{"compound": "Mo", "space_group": "Im-3m, No. 229", "system": "I_i diffusion, I adjacent to 8 Mo at the highest saddle of the three-dimensional diffusion path, with host Mo shifted out of lattice positions", "method": "r²SCAN", "vibrational energy ħω of I in the fixed host (lower of two modes across the path) [meV]": 25, "vibrational energy ħω of I in the fixed host (higher of two modes across the path) [meV]": 32}